First-principles data

When CsPaTe3 (I4/mcm) is calculated with r2SCAN+rVV10, the mass per unit volume is 6.01 g/cm³ and the crystal binding energy relative to isolated atoms is 4.17 eV atom⁻¹.
When SrCa₂WO₆ (P2₁, no. 4) is calculated with r2SCAN, the net spin moment is 0.00 μ_B/atom.
When Gd₂ScB₆ (P6/mmm, no. 191) is calculated with PBE, the maximum on-site magnetic moment is 6.97 μB, the magnetization is 0.00 T, the absolute value of the spin polarization at EF is 0.0 % and the energy by which FM order is favored over the best competing order is -1 meV per magnetic atom.
When KRa₂Nb₃O₁₀ (P1, no. 1) is calculated with HSE06, the formation enthalpy is -2.80 eV atom⁻¹.